DFT results

Q: What does r2SCAN give for the (100) surface of In2GaTe2Se in Imm2 (4.2 Å film)?
A: The surface formation energy is 0.3 J/m².

Q: What does r2SCAN give for ZrAgZn₂ in Fm3̄m?
A: The lattice parameter along the a axis is 6.427 Å.